First-principles data

compound; symmetry; case; theory; distance between the Al-N neighbours that the load stretches most (at 12.5% tensile strain) [Å]; distance between the Al-N neighbours that the load stretches most (at 15% tensile strain) [Å]; distance between the Al-N neighbours that the load stretches most (at 15.6% tensile strain) [Å]
AlN; P63mc, #186; wurtzite phase, under uniaxial tensile stress in the [10-10] direction; r2SCAN meta-GGA; 2.013; 2.048; 2.046